r²SCAN gives hexagonal BaAl2O4 (P6_3, #173) a mean on site force constant (Ba) of 89 N/m, a mean on site force constant (Al) of 476 N/m and a mean on site force constant (O) of 268 N/m. r²SCAN predicts that Ag2MgGeO4 (I-4) has a mean on site force constant (Ag) of 46 N/m, a mean on site force constant (Mg) of 215 N/m, a mean on site force constant (Ge) of 564 N/m and a mean on site force constant (O) of 232 N/m. r²SCAN gives double perovskite Sr2GdSbO6 a mean on site force constant (Sr) of 104 N/m, a mean on site force constant (Gd) of 258 N/m, a mean on site force constant (Sb) of 580 N/m and a mean on site force constant (O) of 178 N/m. r2SCAN+rVV10 predicts that Rb4 Si1 Te4 (P4_2/nmc, #137) has a mean on site force constant (Rb) of 25 N/m, a mean on site force constant (Si) of 174 N/m and a mean on site force constant (Te) of 72 N/m.